Computed values

a pair of neutral Br and Bi atoms in vacuum (state: lowest found, energy reference: free atoms) was studied in scalar-relativistic PBE0 (remark: not checked against measurements), where its interatomic potential at 0.35 Å equals 9933.4 eV, its interatomic potential at 0.4 Å equals 6869.0 eV, its interatomic potential at 0.45 Å equals 4841.4 eV, its interatomic potential at 0.5 Å equals 3455.7 eV, its interatomic potential at 0.6 Å equals 1878.4 eV and its interatomic potential at 0.7 Å equals 1102.2 eV. Within r²SCAN, Ga on Al's site at the threading screw (c-type) dislocation in AlN (P63mc) (Burgers vector [0001], line along [0001], lowest core structure found, one defect per 10.0 Å of line) (remark: not checked against measurements) is found to have a (0/-2) transition level above the bulk valence band maximum for the defect at the dislocation core of 3.10 eV. H at an interstitial site paired with H at an interstitial site in wurtzite beryllium oxide (P6_3mc, no. 186) (lowest formation energy configuration for each q) was studied in r²SCAN (remark: the pair may not be bound; not checked against measurements), where its transition level (0/2-) above Ev equals 6.12 eV, its pressure derivative of the (0/-2) level position above the valence-band maximum equals 22 meV/GPa and its shift per unit pressure of the (0/-2) trap depth measured from the conduction band edge, EC − ET equals 28 meV/GPa. interstitial C near the interface of SiO2 on 4H-SiC(11-20) (4.7 Å into the amorphous SiO2 from interface 1, bonded to 2 O + 1 Si at charge +2, bonded to 1 O + 2 Si at charge -2, Fermi level at the VBM of 4H-SiC, against graphite) was studied in r²SCAN (remark: one site in one model; includes a wider rearrangement of the stack; not checked against measurements), where its ΔEf, charge state 0 equals 4.65 eV. Within rev-vdW-DF2//r²SCAN+rVV10, the reaction [C6H6N]* + MoCl5 → Cl* + [C6H6N]MoCl4 at a full inhibitor layer of aniline (bound by aniline → C6H6N* + ½ H2; 4.3 per nm²) on clean NiAl (110) facet (0.92 nm² supercell) (remark: not checked against measurements; a lower path may exist; from a constrained structure, not a true saddle; the top may be a constrained point on the way into the layer) is found to have a ΔETS (vs. separated reactants) of 1.33 eV. Within r²SCAN, polar orthorhombic ZrO2 (S.G. 29, Pca21), 3.12% O site vacancies, uncompensated ((001)-oriented layer strained +2% along both in-plane axes, Zr32O62 cell) (remark: not checked against measurements) is found to have an a-axis lattice parameter of 5.388 Å, a lattice constant b of 5.175 Å and a unit-cell dimension along the c axis of 5.021 Å. Within GGA-PBEsol, structurally amorphous ScAl (melt-quench model) (remark: not fully relaxed; a learned potential made the glass) is found to have a density (ρ) of 2.98 g/cm3 and a volume change from the Pm-3m crystal with as many atoms (uncertain by 0.5 points or more) of 6.5 %. A Zn atom (bonded to 4 O at 1.95 to 2.06 Å) (the lower in coupling of 2 such) in amorphous ternary oxide containing gallium and zinc in a mole ratio of 1 to 5 (pristine, quenched model 2) was studied in r²SCAN with semicore states (remark: such values missed their lab check; a learned potential made the glass), where its nuclear quadrupole coupling constant C_Q of ⁶⁷Zn equals -21.5 MHz. Within r²SCAN, an In atom (bonded to 6 O; 3.48 Å from the defect) at interstitial H (charge -1; as a hydroxyl; nearest metals Zn at 2.6 Å, In at 2.6 Å, Zn at 3.0 Å, In at 3.0 Å and In at 3.2 Å) in amorphous indium gallium zinc oxide with an atomic ratio of In:Ga:Zn = 5:1:3 (remark: not checked against measurements; a learned potential made the glass; it may ionize in a larger cell; metals trap two of the electrons, and in HSE06 such forms are almost never as stable as charge +1; includes a lasting rearrangement of the glass; without the cell's charged background, about 0.2 eV higher per unit of positive charge; with the core hole its sign may differ) is found to have an In 1s BE shift (initial state only) vs. mean In BE of the defect-free film of -0.43 eV and an initial-state ΔBE(In 1s) vs. the same atom without the defect of -0.22 eV. Within r²SCAN, the recoil ejection of H from the surface of initially bare Si(100), with buckled dimers (p(2×2)), then modified (added HF: 1.7 per nm²) (kick along the outward normal to the H atom, which has 1 H-Si bond to the surface and lies 0.07 Å below the highest atom, 1.18 nm² cell at 0 K) (remark: Bader's method divides the host's own bonds unreliably) is found to have a mean partial charge from Bader analysis on the silicon attached to it before momentum transfer of 0.60 e. Within transition-state theory on r²SCAN+rVV10, the reaction [C6H15O3Si]* + HfCp(NMe2)3 → NMe2* + [C6H15O3Si]Hf(C5H5)(NMe2)2* (HfCp(NMe2)3 = (cyclopentadienyl)tris(dimethylamido)hafnium) at a full inhibitor layer of trimethoxy(propyl)silane (bound by Si(nPr)(OMe)3 → SiC6H15O3* + ½ H2; 1.9 per nm²) on bare Ru(0001) (1.57 nm² cell, gas at 10 Pa) (remark: not checked against measurements; an unconfirmed saddle; the product can fall back, so it assumes a further step that takes 1 s; with estimated vibrations) is found to have a log10 of the net rate per site in s⁻¹ at 150 °C, ignoring competing reactions of -26.0, a log10 of the net rate per site in s⁻¹ at 250 °C, ignoring competing reactions of -23.6 and a log10 of the net rate per site in s⁻¹ at 350 °C, ignoring competing reactions of -23.1. Within r²SCAN with HSE06 band edges, an Ag-on-Al substitution in CuAu-I Ga0.5Al0.5As (chemically ordered alloy) is found to have an E_ZPL (hole capture, initial charge -2) of 0.93 eV, a relaxation energy E_rel (hole capture, initial charge -2) of 0.09 eV and an emission linewidth at room temperature for hole capture by the -2 charge state of 0.16 eV. Within optB88-vdW//rev-vdW-DF2, the reaction cyclo[C(CCH)CCHCHCH]* → cyclo[C(CC)CCHCHCH]* + H* on Al/Ir-terminated IrAl(110) (remark: the same calculation in rev-vdW-DF2 missed its lab check) is found to have an activation barrier relative to the adsorbed reactant of 1.43 eV. gaseous TeBr(NH2) (name: amidobromotellurium) was studied in ωB97M-V without VV10//ωB97X-D3(BJ) (remark: not checked against measurements), where its static electronic polarizability (αxx + αyy + αzz)/3 equals 10.9 Å^3. Within rev-vdW-DF2, an ordered monolayer of the phosphonic acid C10H6F17O3P (R-PO(OH)2 → RPO3H* + ½ H2, R = 1H,1H,2H,2H-perfluorodecyl) on bare W(110) surface (coverage 2.83 molecules nm⁻², 1 per surface cell) (remark: this kind of calculation missed its lab check; such tilts were far too large) is found to have a tail tilt angle θ from the surface normal of 48 degrees. Within B2GP-PLYP-D3(BJ)//ωB97X-D3(BJ), the gas-phase ion-pair formation e⁻ + SiMe2(OH)2 → SiMe(OH)2⁺ + CH3⁻ + e⁻ (remark: not checked against measurements) is found to have a thermodynamic energy threshold E_thr at 0 K of 10.29 eV.